{"compound": "NiCl2", "system": "two-dimensional structure, in-plane ε_xx = ε_yy = +1.2%", "method": "DFT-PBEsol", "ionization potential [eV]": 6.4}
{"compound": "Sc2Se2Te", "system": "two-dimensional structure, at the lattice parameters of Ga2Se2Te", "method": "DFT (LDA)", "ionization potential [eV]": 5.3}
{"compound": "KI", "system": "two-dimensional structure, at the lattice parameters of TlI", "method": "DFT-r2SCAN", "ionization potential [eV]": 6.1}
{"compound": "PbO", "system": "two-dimensional structure, in-plane ε_xx = ε_yy = +0.75%", "method": "DFT-PBE", "ionization potential [eV]": 4.5}
{"compound": "Ge4SSeTe2", "system": "two-dimensional structure, in-plane ε_xx = ε_yy = +0.8%", "method": "rev-vdW-DF2", "ionization potential [eV]": 4.7}
{"compound": "SrBi2O4", "system": "two-dimensional structure", "method": "DFT-PBE", "ionization potential [eV]": 4.7}
{"compound": "NiBr2", "system": "two-dimensional structure", "method": "DFT (LDA)", "ionization potential [eV]": 5.8}
{"compound": "BiSbSe3", "system": "two-dimensional structure", "method": "DFT-PBE", "remark": "doubtful", "ionization potential [eV]": 5.6}
{"compound": "InGaSe3", "system": "sheet, -1% uniaxial strain in its plane, at right angles to a shortest lattice vector", "method": "DFT (LDA)", "remark": "doubtful", "ionization potential [eV]": 6.3}
{"compound": "PtSSe", "system": "sheet, +3% biaxial strain in its plane", "method": "DFT-PBE", "ionization potential [eV]": 5.9}
{"compound": "MoSSe", "system": "two-dimensional structure", "method": "DFT-PBE", "remark": "doubtful", "ionization potential [eV]": 5.3}
{"compound": "ordered In0.5Ga0.5Se", "system": "two-dimensional structure", "method": "optB88-vdW", "remark": "doubtful", "ionization potential [eV]": 6.3}
{"compound": "SnGeS2Se2", "system": "two-dimensional structure", "method": "DFT-PBEsol", "remark": "doubtful", "ionization potential [eV]": 6.1}
{"compound": "NbReS4", "system": "sheet, +2.4% biaxial strain in its plane", "method": "HSE06@PBE", "ionization potential [eV]": 5.8}
{"compound": "SnSc2Se4", "system": "two-dimensional structure", "method": "DFT-HSE06", "remark": "doubtful", "ionization potential [eV]": 5.5}
{"compound": "PtSe2", "system": "two-dimensional structure, at the lattice parameters of PtS2", "method": "SCAN", "ionization potential [eV]": 5.4}